Computed values

cubic perovskite VPbO₃ (on the lattice of BaVO3) was studied in DFT (r2SCAN), where its magnetic moment equals 0.20 μB/atom. monoclinic PdNiPt₂Zr₄ (Pm, #6) (+1.6% biaxial strain in the (001) plane, other dimensions held) was studied in DFT (r2SCAN), where its mean distance to the nearest neighbour equals 2.770 Å, its shortest distance from Pt to its first shell of neighbours equals 2.776 Å and its longest distance from Pt to its first shell of neighbours equals 2.981 Å. Within DFT (r2SCAN), rhombohedral BiScSrBaO₆ (R3, #146) is found to have a volume of 14.4 Å³/atom. orthorhombic ordered Cs₀.₇₅Na₀.₂₅Te (Immm, #71) (+0.8% uniaxial strain along [001]) was studied in B1WC, where its calculated band gap equals 1.19 eV. Within DFT (PBEsol), cubic Ca₃GeO₅ (P4̄3m, #215) (-1% biaxial strain in the (001) plane) is found to have an electron effective mass of 0.42 m_e. hexagonal AlGaPd₂Cd₄ (P6̄m2, #187) (+1.2% biaxial strain in the (0001) plane) was studied in hybrid DFT (HSE06), where its density of states within about 0.2 eV of the Fermi level equals 0.197 states/eV per atom. orthorhombic NbTi₂VO₈ (Cmm2, #35) was studied in DFT (r2SCAN), where its calculated band gap equals 0.00 eV. Within DFT (r2SCAN), tetragonal HgZn₂MgS₄ (I4̄, #82) is found to have a volume of 21.8 Å³/atom. rhombohedral Ga₅B₂N₅P₂ (R3m, #160) was studied in r2SCAN+rVV10, where its formation energy equals 0.00 eV/atom. tetragonal Ni₅PdPtFe (P4/mmm, #123) was studied in PET-OMat-S (machine-learned potential), where its formation energy equals -0.05 eV/atom. hexagonal Ni₅Mg (P6̄2m, #189) was studied in DFT (PBEsol), where its magnetic moment equals 0.32 μB/atom. Within hybrid DFT (HSE06), tetragonal Ba₂Ca₂PBiS (I4mm, #107) is found to have a density of 4.410 g/cm³, a mean distance to the nearest neighbour of 2.969 Å, a lattice constant a of 5.182 Å, a lattice constant c of 17.58 Å and a mean distance from the P site to its 9 nearest neighbours of 3.518 Å.